Simulation summary

Q: What does ωB97X-D3(BJ) give for the product complex for the gas-phase protonolysis reaction HfH(CH3O)3 + H2 → HfH2(CH3O)2 + CH3OH (singlet state)?
A: The Hf-O bond length (bond that breaks during the reaction) is 2.32 angstrom, the Mayer bond order of the Hf–O bond broken in the reaction is 0.29, the scissile H–H bond distance is 2.35 angstrom, the Mayer index for the H–H bond that undergoes scission is 0.00, the Hf-H bond distance (bond that forms during the reaction) is 1.90 angstrom and the MBO of the Hf–H bond that forms in the reaction is 0.94.

Q: What does B3LYP-D4/C-PCM give for the intermediate that forms when the F⁻ ion cleaves the Hf–O bond of an aqueous HfF3-OHf(OH)3 cluster representing HfO2 (3 further explicit waters, etchant at 1 mol/L, a path on which the metal first binds the new group; at this point: with the bond whole and a new group other than water on the metal)?
A: The hafnium–oxygen separation along the bond to the leaving group is 2.190 angstrom.

Task: estimate the ωB97X-D3(BJ) result for the gas-phase reaction Hf(CH3O)(MeCp)2(CH3) + SiH(NH2)3 → HfH(MeCp)2(CH3) + Si(NH2)3(OCH3) (second reactant: a molecular model of a hydride on nitride; surface modeled: silicon nitride).
Answer: R_Hf–O (reacting bond in reactant 1) 1.95 angstrom, MBO(Hf–O) for the reacting bond in the first reactant 1.03, atomic charge of Hf in the first reactant from Hirshfeld population analysis 0.56 e, d(Si–H) of the reacting bond in the second reactant 1.49 angstrom, Mayer bond order in reactant 2 of the Si–H bond involved in the reaction 0.95 and Hirshfeld partial charge on the Si atom of the second reactant 0.42 e

Q: What does B3LYP-D4/C-PCM give for the first intermediate in the aqueous cleavage of the Hf-O bond of Hf(OH)3-OHf(OH)3 (a cluster model of HfO2) by H3PO4 (2 further explicit waters, etchant at 1 mol/L, a path on which the metal first binds the new group; at this point: with the bond whole and a new group other than water on the metal)?
A: The hafnium–oxygen separation along the bond to the leaving group is 2.005 angstrom.

Q: What does B3LYP-D4/C-PCM give for the fourth transition state in the aqueous cleavage of the Hf-O bond of Hf(OH)3-OHf(OH)3 (a cluster model of HfO2) by H3PO4 (no further explicit waters, etchant at 1 mol/L, a path on which the metal first binds the new group; at this point: Hf-O forms)?
A: The hafnium–oxygen separation along the bond to the leaving group is 2.092 angstrom, the imaginary frequency (absolute value) is 75 cm-1, the r(Hf–O, forming) is 3.030 angstrom and the ∠(forming bond, bond to LG) is 94 degrees.

Task: estimate the ωB97X-D3(BJ) result for the entrance-channel complex of the gas-phase HfH3(CH3O) + AlH3 → HfH4 + AlH2(CH3O) exchange reaction (singlet state).
Answer: Hf-O bond length (bond that breaks during the reaction) 1.89 angstrom, Mayer bond order of the Hf–O bond broken in the reaction 1.14, Al-H bond length (bond that breaks during the reaction) 1.67 angstrom, Mayer bond order of the Al–H bond broken in the reaction 0.61, Hf-H bond distance (bond that forms during the reaction) 2.11 angstrom and MBO of the Hf–H bond that forms in the reaction 0.34

Task: estimate the B3LYP-D4/C-PCM result for TS1 for Hf–O cleavage by HF in the HfO2 cluster model HfF3-OHf(OH)3 in aqueous solution (3 further explicit waters, etchant at 1 mol/L, a path on which the metal first binds the new group; at this point: Hf-F forms and H transfer).
Answer: hafnium–oxygen separation along the bond to the leaving group 2.156 angstrom, imaginary frequency (absolute value) 105 cm-1, r(Hf–F, forming) 3.289 angstrom and ∠(forming bond, bond to LG) 89 degrees

Q: What does B3LYP-D4/C-PCM give for the second intermediate in the aqueous cleavage of the Hf-O bond of Hf(OSiH3)2(OH)-OSiH3 (a cluster model of a silicate of Hf) by H3PO4 (3 further explicit waters, etchant at 1 mol/L, a path on which the metal first binds the new group; at this point: with the bond whole and a new group other than water on the metal)?
A: The hafnium–oxygen separation along the bond to the leaving group is 2.252 angstrom.